* monoclinic HfO2 in P21/c, Lu on Hf's site next to Lu on Hf's site, charge -1, spin 1/2, about C1 symmetry, nucleus: O with 2 Hf at 2.00 to 2.12 Å and 1 Lu at 2.15 Å, 2.85 Å from the atom with the most spin: HSE06 (remark: this charge is never the stable one) isotropic hyperfine interaction with the oxygen-17 nucleus -8.07 MHz, ¹⁷O anisotropic hfi parameter (A∥ − a)/2 -6.24 MHz, electric quadrupole interaction constant eQV_zz/h of O-17 -1.15 MHz, electric field gradient asymmetry parameter 0.44, net spin within the atom's Voronoi cell 0.034 electrons, spin-up minus spin-down s occupation in the atom's PAW sphere 0.001 electrons
* MgO in Fm-3m, Zn on Mg's site, charge +1, spin 1/2, about D2h symmetry, nucleus: O with 5 Mg at 2.09 to 2.11 Å and 1 Zn at 2.13 Å, 2.94 Å from the atom with the most spin, mean of 2 alike: r2SCAN on HSE06 geometries (remark: in a test radical the isotropic part was over 25% off the all-electron value) isotropic hyperfine interaction with the oxygen-17 nucleus 0.84 MHz, ¹⁷O anisotropic hfi parameter (A∥ − a)/2 -3.69 MHz
* 180° domain wall on (010) in ferroelectric orthorhombic Pca2_1 HfO$_2$ with Zr substituted for Hf at the wall, tetragonal pattern kept, polar layers in register, -2% biaxial strain transverse to the polar axis, charge 0, defect at (0, 0, 0) (non-polar parent cell), 1 defect per 52 Å² of wall: HSE06 on r2SCAN+rVV10 geometries (remark: not checked against measurements) defect-to-DW binding energy (positive means attraction) 0.026 eV, magnitude of the defect energy difference between the two domains 0.001 eV
* α-alumina in R$\bar{3}$c, Zr$_{Al}$–Hf$_{Al}$ center, charge +1, spin 1/2, about C3 symmetry, nucleus: Al with 6 O at 1.81 to 2.01 Å, 3.65 Å from the atom with the most spin, mean of 3 alike: PBEsol on HSE06 geometries aluminum-27 nuclear quadrupole coupling eQV_zz/h 2.48 MHz, net spin within the atom's Voronoi cell 0.002 electrons
* SiH$_2$I adsorbed on Si-terminated PtSi(011) (axes b < a < c) precovered with 17.7 Pt per nm², A = 1.58 nm²: rev-vdW-DF2 (remark: the surface itself rearranges; an adsorbed state may be short-lived) smallest bond length between Si of the adsorbate and Pt of the surface 2.26 Å, smallest bond length between H of the adsorbate and Pt of the surface 1.66 Å, smallest bond length between I of the adsorbate and Pt of the surface 2.72 Å, largest Si-H bond length inside the adsorbate 1.87 Å, adsorbate Si–I bond length 2.60 Å
* GaN(10$\bar{1}$0) (bare), band of the antisymmetric C-H stretch of CH3 bonded to Si (the 3rd highest in wavenumber of 3 such; 2 modes per cell) at the reacting site after the step SiMe3(NMe2) → SiMe3* + NMe2*, simulation cell of 1.0 nm²: rev-vdW-DF2 (remark: the product may have lower forms) ω$_{harm}$ (intensity-weighted mean) 2955 cm⁻¹
* reaction ZrCp2Cl2* + SiI3* → ZrCp2Cl* + SiClI3* on Si-terminated ZrSi2(021) (axes c < a < b): harmonic transition-state theory on optB88-vdW//rev-vdW-DF2 (remark: the same calculation in rev-vdW-DF2 missed its lab check on barriers; close to its periodic image, so may depend on the cell's size; only an estimate, as no saddle converged) log10 of the forward rate constant in site⁻¹ s⁻¹ at 200 °C and unit coverages 0.4, log10 of the forward rate constant in site⁻¹ s⁻¹ at 300 °C and unit coverages 2.8, log10 of the forward rate constant in site⁻¹ s⁻¹ at 400 °C and unit coverages 4.5, log10 of the reverse reaction rate per site in s⁻¹ at unit coverages and 300 °C 13.1
* 4H-silicon carbide, F at an interstitial site next to a vanadium atom occupying a Si lattice site, 4H polytype, charge -2, spin 1, on the hexagonal site of Si, about Cs symmetry, nucleus: V with 1 F at 1.92 Å and 4 C at 2.03 to 2.09 Å, part of the defect and with the most spin: HSE06 (remark: not checked against measurements) C$_Q$(⁵¹V) 9.32 MHz, electric field gradient asymmetry parameter 0.00
* hexagonal hafnium in P6$_3$/mmc, vacancy-trapped carbon, C coordinated by 6 Hf, vacancy formation energy included, C referenced to diamond: r2SCAN (remark: not checked against measurements; a site further from the vacancy may bind it more) solution energy without ZPE correction 0.45 eV
* amorphous mixed oxide of indium, gallium and zinc in the atomic proportions 3:2:1, Zn atom (with a share of the trapped electrons; neighbours O at 1.96, 2.06 and 2.16 Å; nearest metal Ga at 2.33 Å; 1.83 Å from the defect) at an O vacancy holding one H (charge -1; as H on metal; the missing O was bonded to 1 In, 1 Ga and 2 Zn; nearest metals Ga at 1.8 Å, Zn at 1.8 Å, In at 2.4 Å, Zn at 2.4 Å and Ga at 2.6 Å): r2SCAN (remark: not checked against measurements; a learned potential made the glass; it may ionize in a larger cell; metals trap two of the electrons, and in HSE06 such forms are almost never as stable as charge +1; without the cell's charged background, about 0.2 eV higher per unit of positive charge; with the core hole its sign may differ) Zn 1s XPS binding energy shift (initial-state approximation) referenced to the mean of all Zn sites in the defect-free film 0.58 eV, initial-state chemical shift of the Zn 1s XPS binding energy from the same atom's defect-free value 0.21 eV
* gas-phase ion-pair formation e⁻ + ScCl2(NHtBu) → ScCl(NHtBu)⁺ + Cl⁻ + e⁻: r2SCAN-D4//ωB97X-D3(BJ) (remark: not checked against measurements) thermodynamic threshold (T = 0 K) 7.50 eV
* amorphous mixed oxide of indium, gallium and zinc in the atomic proportions 5:1:3, O atom (bonded to 1 In, 1 Ga and 2 Zn; 3.06 Å from the defect) at an O vacancy holding one H (charge -1; as H on metal; the missing O was bonded to 2 In and 2 Zn; nearest metals In at 1.6 Å, In at 2.0 Å, Zn at 2.1 Å, Zn at 3.2 Å and Zn at 3.5 Å): LAK on r2SCAN geometries (remark: such values missed their lab check; a learned potential made the glass; metals trap two of the electrons, and in HSE06 such forms are almost never as stable as charge +1) ¹⁷O QCC (C_Q) -3.39 MHz